Calculated properties

ligand redistribution MoHF₅(g) + SiH₄(g) → MoH₂F₄(g) + SiH₃F(g)
functional: ωB97M-V//ωB97X-D3(BJ)
remark: not checked against measurements; a species has a lower, rearranged form
298 K reaction enthalpy: -77.6 kJ/mol
Gibbs free energy of reaction at 100 °C and 1 bar: -84.3 kJ/mol
Gibbs free energy of reaction at 200 °C and 1 bar: -86.2 kJ/mol
Gibbs free energy of reaction at 300 °C and 1 bar: -88.0 kJ/mol
Gibbs free energy of reaction at 400 °C and 1 bar: -89.9 kJ/mol

gas-phase proton-transfer reaction Si(CH₃)(OH)₃ + H₂O → Si(OH)₄ + CH₄
functional: CCSD(T)//ωB97X-D3(BJ)
298 K reaction enthalpy: -115.0 kJ/mol

gas-phase abstraction reaction Ru(C4H6)(PhEt) + F → Ru(cyclo[C(CHCH₃)CHCHCHCHCH])(CH₂CHCHCH₂) + HF, PhEt: ethylbenzene
functional: ωB97M-V//ωB97X-D3(BJ)
remark: this method missed its lab check on transition metals' reaction enthalpies
298 K reaction enthalpy: -183.1 kJ/mol
Gibbs free energy of reaction at 100 °C and 1 bar: -191.3 kJ/mol
Gibbs free energy of reaction at 200 °C and 1 bar: -193.9 kJ/mol
Gibbs free energy of reaction at 300 °C and 1 bar: -196.6 kJ/mol
Gibbs free energy of reaction at 400 °C and 1 bar: -199.3 kJ/mol

gas-phase proton-transfer reaction GeH₄ + HBr → GeH₃Br + H₂
functional: PBE0-D3(BJ)//ωB97X-D3(BJ)
298 K reaction enthalpy: -61.8 kJ/mol

gas-phase formation of Pt(SiH₃)(CH₃)(CO)₂ and SiH₃CH₃ from Pt(CH₃)₂(CO)₂ and Si₂H₆ by silylation
functional: r2SCAN-D4//ωB97X-D3(BJ)
remark: not checked against measurements
298 K reaction enthalpy: -77.4 kJ/mol

gas-phase proton-transfer reaction Sn(CH₃O)₃Cl + CH₃OH → Sn(CH₃O)₄ + HCl
functional: CCSD(T)//ωB97X-D3(BJ)
298 K reaction enthalpy: 58.8 kJ/mol

gas-phase formation of SiHI₂SiCl₃ and H₂ from SiH₂I₂ and SiHCl₃ by silylation
functional: PBE0-D3(BJ)//ωB97X-D3(BJ)
remark: not checked against measurements
298 K reaction enthalpy: -5.3 kJ/mol

ligand redistribution SnCl₄(g) + SiH(CH₃)₃(g) → SnHCl₃(g) + SiCl(CH₃)₃(g)
functional: CCSD(T)//ωB97X-D3(BJ)
remark: not checked against measurements
298 K reaction enthalpy: -41.4 kJ/mol

gas-phase ligand exchange PtH2(MeCp)(CH3) + SiH4 → PtH3(MeCp) + SiH3CH3
functional: ωB97M-V//ωB97X-D3(BJ)
remark: not checked against measurements
298 K reaction enthalpy: -65.8 kJ/mol
Gibbs free energy of reaction at 100 °C and 1 bar: -72.5 kJ/mol
Gibbs free energy of reaction at 200 °C and 1 bar: -74.7 kJ/mol
Gibbs free energy of reaction at 300 °C and 1 bar: -77.0 kJ/mol
Gibbs free energy of reaction at 400 °C and 1 bar: -79.3 kJ/mol

ligand redistribution WBr₅(g) + SiCl₄(g) → WBr₄Cl(g) + SiBrCl₃(g)
functional: PW6B95-D3(BJ)//ωB97X-D3(BJ)
remark: not checked against measurements; strong spin-orbit coupling is left out
298 K reaction enthalpy: 8.6 kJ/mol

the gas-phase protolysis MoI4 + CH3OH → Mo(CH3O)I3 + HI
functional: ωB97M-V//ωB97X-D3(BJ)
remark: this method missed its lab check on transition metals' reaction enthalpies
298 K reaction enthalpy: 12.4 kJ/mol
Gibbs free energy of reaction at 100 °C and 1 bar: 6.7 kJ/mol
Gibbs free energy of reaction at 200 °C and 1 bar: 5.3 kJ/mol
Gibbs free energy of reaction at 300 °C and 1 bar: 3.8 kJ/mol
Gibbs free energy of reaction at 400 °C and 1 bar: 2.2 kJ/mol

protolysis reaction IrCl₃(g) + (CH₃)₂NNH₂(g) → Ir(CH₃N(CH₃)NH)Cl₂(g) + HCl(g)
functional: r2SCAN-D4//ωB97X-D3(BJ)
remark: the same calculation in ωB97M-V missed its lab check on transition metals' reaction enthalpies; strong spin-orbit coupling is left out
298 K reaction enthalpy: -73.8 kJ/mol

the gas-phase protolysis Ti(OH)3Cl + H2O → Ti(OH)4 + HCl
functional: CCSD(T)//ωB97X-D3(BJ)
remark: the same calculation in ωB97M-V missed its lab check on transition metals' reaction enthalpies
298 K reaction enthalpy: 32.1 kJ/mol

gas-phase reaction WOF₄ + CH₃CH(CH₃)OH → WO(CH₃CH(CH₃)O)F₃ + HF
functional: r2SCAN-D4//ωB97X-D3(BJ)
remark: the same calculation in ωB97M-V missed its lab check on transition metals' reaction enthalpies
298 K reaction enthalpy: -1.3 kJ/mol

gas-phase proton-transfer reaction Ta(CH₃)₃Cl₂ + CH₃OH → Ta(CH₃O)(CH₃)₂Cl₂ + CH₄
functional: r2SCAN-D4//ωB97X-D3(BJ)
remark: the same calculation in ωB97M-V missed its lab check on transition metals' reaction enthalpies
298 K reaction enthalpy: -182.5 kJ/mol

the gas-phase protolysis PtClI(CO)2 + HI → PtI2(CO)2 + HCl
functional: ωB97M-V//ωB97X-D3(BJ)
remark: this method missed its lab check on transition metals' reaction enthalpies
298 K reaction enthalpy: -52.6 kJ/mol
Gibbs free energy of reaction at 100 °C and 1 bar: -47.5 kJ/mol
Gibbs free energy of reaction at 200 °C and 1 bar: -45.6 kJ/mol
Gibbs free energy of reaction at 300 °C and 1 bar: -43.7 kJ/mol
Gibbs free energy of reaction at 400 °C and 1 bar: -41.6 kJ/mol

gas-phase ligand exchange Rh(Me-amd)(CO)2 + GeH4 → RhH(CO)2 + GeH3N(C(CH3)(NCH3))(CH3), Me-amd: N,N'-dimethylacetamidinate
functional: ωB97M-V//ωB97X-D3(BJ)
remark: not checked against measurements
298 K reaction enthalpy: 117.5 kJ/mol
Gibbs free energy of reaction at 100 °C and 1 bar: 99.3 kJ/mol
Gibbs free energy of reaction at 200 °C and 1 bar: 93.8 kJ/mol
Gibbs free energy of reaction at 300 °C and 1 bar: 88.2 kJ/mol
Gibbs free energy of reaction at 400 °C and 1 bar: 82.5 kJ/mol

the gas-phase protolysis Rh(EtCp)(chd) + HI → Rh(chd)I + EtCpH, EtCpH: 1-ethylcyclopentadiene, chd: 1,3-cyclohexadiene
functional: PBE0-D3(BJ)//ωB97X-D3(BJ)
remark: the same calculation in ωB97M-V missed its lab check on transition metals' reaction enthalpies
298 K reaction enthalpy: 54.1 kJ/mol

vapor-phase conversion of ScCl₃ and GeH₃ into ScCl₂ and GeH₃Cl by an abstraction mechanism
functional: PW6B95-D3(BJ)//ωB97X-D3(BJ)
remark: the same calculation in ωB97M-V missed its lab check on transition metals' reaction enthalpies
298 K reaction enthalpy: 87.2 kJ/mol

gas-phase ligand exchange Ir(Me-amd)(CO)2 + Zn(C2H5)2 → Ir(C2H5)(CO)2 + Zn(Me-amd)(C2H5), Me-amd: N,N'-dimethylacetamidinate
functional: r2SCAN-D4//ωB97X-D3(BJ)
remark: not checked against measurements
298 K reaction enthalpy: 52.6 kJ/mol

gas-phase oxidative addition CuCp + SiH2Cl2 → Cu(SiH2Cl)CpCl
functional: PW6B95-D3(BJ)//ωB97X-D3(BJ)
remark: the same calculation in ωB97M-V missed its lab check on transition metals' reaction enthalpies; a species has a lower, rearranged form; the bond is only partly broken in the product
298 K reaction enthalpy: -47.6 kJ/mol

the gas-phase ligand exchange WH3Br2 + AlH3 → WH4Br + AlH2Br
functional: r2SCAN-D4//ωB97X-D3(BJ)
remark: not checked against measurements; strong spin-orbit coupling is left out
298 K reaction enthalpy: -3.7 kJ/mol

vapor-phase GeH₂ insertion into a bond of ScBr₃ producing Sc(GeH₂Br)Br₂
functional: r2SCAN-D4//ωB97X-D3(BJ)
remark: the same calculation in ωB97M-V missed its lab check on transition metals' reaction enthalpies; the bond is only partly broken in the product
298 K reaction enthalpy: -159.8 kJ/mol

gas-phase oxidative addition Ru(cymene) + PH3 → RuH(cymene)(PH2), cymene: p-cymene
functional: r2SCAN-D4//ωB97X-D3(BJ) (ωB97X-V for some structures)
remark: the same calculation in ωB97M-V missed its lab check on transition metals' reaction enthalpies
298 K reaction enthalpy: -262.4 kJ/mol

gas-phase oxidative addition MoHCp(CO)2 + SiH2Cl2 → MoH(SiH2Cl)CpCl(CO)2
functional: r2SCAN-D4//ωB97X-D3(BJ)
remark: the same calculation in ωB97M-V missed its lab check on transition metals' reaction enthalpies
298 K reaction enthalpy: -103.3 kJ/mol

ligand redistribution MoH(O)₂Cl(g) + SiH₄(g) → MoH₂(O)₂(g) + SiH₃Cl(g)
functional: PBE0-D3(BJ)//ωB97X-D3(BJ)
remark: not checked against measurements
298 K reaction enthalpy: 66.1 kJ/mol

formation of Rh(NH₂)₂Cl₃ from RhCl₃ and N₂H₄ by gas-phase oxidative addition
functional: PW6B95-D3(BJ)//ωB97X-D3(BJ)
remark: the same calculation in ωB97M-V missed its lab check on transition metals' reaction enthalpies; a ground state's spin is unsure
298 K reaction enthalpy: -139.8 kJ/mol

gas-phase proton-transfer reaction Sc(CH₃O)Br₂ + CH₃OH → Sc(CH₃O)₂Br + HBr
functional: r2SCAN-D4//ωB97X-D3(BJ)
remark: the same calculation in ωB97M-V missed its lab check on transition metals' reaction enthalpies
298 K reaction enthalpy: 29.0 kJ/mol

ZrCl₄ + Al(N(CH₃)₂)3 → Zr(N(CH₃)₂)Cl₃ + Al(N(CH₃)₂)2Cl (ligand exchange, gas phase)
functional: PBE0-D3(BJ)//ωB97X-D3(BJ)
remark: not checked against measurements
298 K reaction enthalpy: -25.8 kJ/mol

ligand redistribution SiBr₄(g) + In(CH₃)₃(g) → SiBr₃CH₃(g) + In(CH₃)₂Br(g)
functional: r2SCAN-D4//ωB97X-D3(BJ)
remark: not checked against measurements
298 K reaction enthalpy: -121.5 kJ/mol

gas-phase proton-transfer reaction SiI₃OCH₃ + HI → SiI₄ + CH₃OH
functional: r2SCAN-D4//ωB97X-D3(BJ)
298 K reaction enthalpy: 41.9 kJ/mol

gas-phase proton-transfer reaction SiBr₄ + H₂O₂ → SiBr₃OOH + HBr
functional: PBE0-D3(BJ)//ωB97X-D3(BJ)
298 K reaction enthalpy: -2.6 kJ/mol